When an O atom (bonded to 2 Ga and 1 Zn at 1.82 to 1.96 Å) in amorphous InGaZnO4 of low density (5.53 g/cm³) (defect-free, quenched sample 5) is calculated with DFT-r2SCAN (remark: such values missed their lab check; a learned potential made the glass), the C_Q(¹⁷O) is 5.14 MHz and the quadrupolar asymmetry is 0.60.